{"compound": "lithium-doped SnS with a dopant concentration of 10^17.5 cm⁻³, grown at 400 °C and anion share 0.5", "method": "r²SCAN", "log10 p (cm^-3)": 19.40, "acceptor ionization energy E_A [eV]": 0.00141, "log10 of the compensating charge density in e/cm³": 12.26, "μ − μ_sat [eV]": -0.496}
{"compound": "YPd2Bi", "space_group": "Fm-3m", "method": "PBEsol", "volume [Å^3/atom]": 19.9}
{"compound": "Si: the Si(001) surface with 1 Al and 2 O added, structure a90ff1", "method": "PBEsol", "ΔE vs. initial structure [eV]": 0.36}
{"compound": "ScSn2", "space_group": "I41/amd", "method": "r2SCAN", "ΔH_f [eV per atom]": -0.47}
{"compound": "cesium palladium telluride CsPd₃Te₂", "space_group": "R3̄m", "method": "r²SCAN+rVV10", "density [g/cm3]": 5.57, "decomposition energy (negative if stable) [meV/atom]": 373, "cohesive energy [eV per atom]": 3.40, "N(E_F) [per eV per atom]": 0.42}
{"compound": "NaInSi₂O₆", "space_group": "C2/c", "method": "HSE06", "theoretical bandgap energy [eV]": 5.66}
{"compound": "La2PaPO4", "space_group": "R-3m", "method": "r2SCAN", "magnetic moment [μB per atom]": 0.00}
{"compound": "CsAs₄O₆I", "space_group": "P6/mmm", "method": "optB86b-vdW", "volume [Å^3/atom]": 19.8}